{"compound": "amorphous SiO2 with 4.1 OH/nm²", "system": "bis(ethylcyclopentadienyl)ruthenium adsorbed on a full inhibitor layer of benzotriazole (bound by benzotriazole + OH* → C6H4N3* + H2O; 2.1 per nm²), in-plane cell area 1.45 nm², pressure of the gas 10 Pa", "method": "transition-state theory on optB88-vdW//r2SCAN+rVV10", "remark": "not checked against measurements; one patch of a glass that a learned potential made; the slab has a lower form; with estimated vibrations", "common logarithm of the fraction of sites occupied by the intact molecule at equilibrium at 250 °C, disregarding reactions": -2.3}
{"compound": "amorphous InGaZnO4 of low density (5.24 g/cm³)", "system": "O atom (bonded to 1 In, 1 Ga and 1 Zn; 3.00 Å from the defect) at an O vacancy (charge +2; the missing O was bonded to 2 Ga and 2 Zn; nearest metals Zn at 1.8 Å, Zn at 2.5 Å, Ga at 2.5 Å, Ga at 2.6 Å and Zn at 3.5 Å)", "method": "r²SCAN", "remark": "not checked against measurements; a learned potential made the glass; includes a lasting rearrangement of the glass; without the cell's charged background, about 0.2 eV higher per unit of positive charge; with the core hole its sign may differ", "initial-state O 1s core-level binding energy shift relative to the O average in the defect-free film [eV]": -0.51, "initial-state ΔBE(O 1s) vs. the same atom without the defect [eV]": -0.61}
{"compound": "HfO2 (amorphous)", "system": "one Kr atom, bottleneck in one glass cell, ring composition 5 Hf + 5 O, center-to-nearest-atom distance 0.69 Å in the unperturbed host, shortest contact r(Kr···Hf) = 2.53 Å", "method": "r2SCAN on r2SCAN+rVV10 geometries", "remark": "not checked against measurements; a learned potential made the glass; bonds of the glass change; a lower path may be missing", "permeation barrier (highest point on the lowest-barrier path through the glass, relative to the free gas) [eV]": 6.97, "percolation barrier for diffusion through the glass, measured from the deepest site [eV]": 5.26}
{"compound": "the gas-phase abstraction Rh(EtCp)(chd) + H → Rh(cyclo[C(CHCH3)CHCHCHCH])(chd) + H2", "system": "chd: 1,3-cyclohexadiene", "method": "PW6B95-D3(BJ)//ωB97X-D3(BJ)", "remark": "the same calculation in ωB97M-V missed its lab check on transition metals' reaction enthalpies", "heat of reaction ΔH at 298 K [kJ mol⁻¹]": -69.1}
{"compound": "surface reaction Al(acac)(ads) → Al(ads) + acac(ads) on Ru(10-15)", "system": "acac: acetylacetonate", "method": "RPBE//rev-vdW-DF2", "remark": "the barrier may be too low, as DFT didn't follow the whole path", "forward activation barrier from the adsorbed reactant [eV]": 1.12}
{"compound": "an isolated pair of neutral Br and Ru atoms", "system": "lowest electronic state found, head-on collision, by centre-of-mass energy", "method": "scalar-relativistic LDA", "remark": "not checked against measurements", "minimum approach distance at an energy of 1 eV [Å]": 1.738, "minimum approach distance at an energy of 3 eV [Å]": 1.682, "minimum approach distance at an energy of 10 eV [Å]": 1.549, "minimum approach distance at an energy of 30 eV [Å]": 1.360, "minimum approach distance at an energy of 100 eV [Å]": 1.117, "minimum approach distance at an energy of 300 eV [Å]": 0.886}
{"compound": "amorphous 10:1:1 indium-gallium-zinc oxide", "system": "O atom (of a hydroxyl; neighbours In at 2.08 Å (which has 5 O), In at 2.12 Å (5 O); H at 1.008 Å; 1.01 Å from the defect) at interstitial H (charge -1; as a hydroxyl; nearest metals In at 2.6 Å, In at 2.6 Å, In at 2.8 Å, In at 2.9 Å and In at 3.0 Å)", "method": "LAK on r2SCAN geometries", "remark": "such values missed their lab check; a learned potential made the glass; it may ionize in a larger cell; metals trap two of the electrons, and in HSE06 such forms are almost never as stable as charge +1; includes a lasting rearrangement of the glass", "nuclear quadrupole coupling constant C_Q of ¹⁷O [MHz]": 5.44, "EFG tensor asymmetry": 0.84}
{"compound": "the aqueous equilibrium [Fe(H2O)6]²⁺ + F⁻ ⇌ [FeF(H2O)5]⁺ + H2O", "method": "PBE0-D3(BJ)/SMD//B3LYP-D4 with no outer waters", "remark": "the same calculation in ωB97M-V/SMD missed its lab check; the method's mean absolute error on like measurements is 8.8 log units", "log10 of the stability constant at 25 °C": 15.5}
{"compound": "ClF3 adsorption on Si(100)-2×1 with a single F on each atom of every dimer", "system": "molecular adsorption, coverage 0.85 nm⁻²", "method": "r2SCAN+rVV10", "remark": "at best metastable, as a reacted form is lower in r2SCAN+rVV10", "shortest adsorbate-surface Cl(ads)···F(surf) contact (non-bonded) [Å]": 2.58, "largest Δr(Cl–F) upon adsorption [Å]": 0.091}
{"compound": "bare Mo(110)", "system": "butanethiol adsorbed, 1.12 nm² cell", "method": "rev-vdW-DF2//r2SCAN+rVV10", "remark": "this method missed its lab check on desorption", "molecular adsorption energy (negative if bound) [eV]": -1.85}
{"compound": "HfZrO4", "space_group": "Pc", "system": "vacancy of Zr, net spin 1 μB at charge -1 and 0 μB at charge -2", "method": "HISS", "mass-weighted structural difference ΔQ = (Σ mi ΔR_i²)^½ between charge states -1 and -2 [amu^½ Å]": 2.77, "maximum ionic displacement between the -1 and -2 charge states [Å]": 0.25}
{"compound": "bare Si0.5Ge0.5(100) in the p(2×2) buckled-dimer reconstruction", "system": "SiCl4 adsorbed, lateral cell area: 1.22 nm²", "method": "transition-state theory on rev-vdW-DF2//r2SCAN+rVV10", "remark": "not checked against measurements; one random arrangement of the alloy", "Arrhenius Ea for molecular desorption at 250 °C [eV]": 0.31, "log10 k_des (k_des in s⁻¹) for desorption of the intact molecule at 150 °C": 11.9, "log10 k_des (k_des in s⁻¹) for desorption of the intact molecule at 250 °C": 12.6, "log10 k_des (k_des in s⁻¹) for desorption of the intact molecule at 350 °C": 13.1}
{"compound": "clean (0001)-oriented α-Al2O3 surface", "system": "Hf atom (in Cl3Hf; bonded to 3 Cl, and to 3 O of the surface) of the adsorbed product of the step HfCl4 → HfCl3* + Cl*, areal coverage of 0.73 per square nanometer", "method": "r2SCAN ΔSCF on r2SCAN+rVV10 geometries", "remark": "its lab check passed, but had no case like this; its calibration, in a metal, may not carry over; the product may have lower forms; less sure for a transition metal in a compound", "Hf 4f7/2 core-electron binding energy (CEBE) from the adsorbate-free substrate's vacuum level on a scale anchored to one measured line [eV]": 22.41}
{"compound": "wurtzite GaN", "space_group": "P63mc", "system": "F on N's site, net spin 0 μB at charge +2 and 1 μB at charge +1", "method": "HSE06", "remark": "one charge is never the lowest (negative U); one vibration describes it poorly; from an extrapolated curve; such barriers missed their lab check, and real ones can be far lower", "classical barrier for electron capture at charge state +2 (configuration-coordinate diagram) [eV]": 0.09, "electron capture barrier from Marcus theory (initial charge state +2) [eV]": 0.12, "hole capture barrier from Marcus theory (initial charge state +1) [eV]": 0.87}
{"compound": "reaction Ni(Cp)* → Ni* + (Cp)* on Ni(111)", "method": "harmonic transition-state theory on r2SCAN+rVV10//rev-vdW-DF2", "remark": "the same calculation in rev-vdW-DF2 missed its lab check on barriers", "log10 of the forward rate constant in s⁻¹ at 200 °C": 7.3, "log10 of the forward rate constant in s⁻¹ at 300 °C": 8.0, "log10 of the forward rate constant in s⁻¹ at 400 °C": 8.6, "log₁₀(k_−1/s⁻¹), reverse step, per site with θ = 1 for each reacting adsorbate, T = 300 °C": 9.7}